Simulation summary

We ran DD-r2SCAN on the complex formed by B at the C position and O at the C position in 4H-silicon carbide (global-minimum configuration found for each charge state) (remark: not checked against measurements) and found that its algebraically smallest eigenvalue of P_ij, the elastic dipole tensor, in the +1 charge state with E_F at the valence-band edge (positive if the crystal expands) is 4.3 eV, its P_2 (principal elastic dipole components ordered P_1 ≤ P_2 ≤ P_3, positive = expansive), q = +1, E_F = E_VBM is 4.9 eV and its elastic dipole tensor, max. principal value (q = +1, E_F at VBM, > 0 for expansion) is 7.1 eV.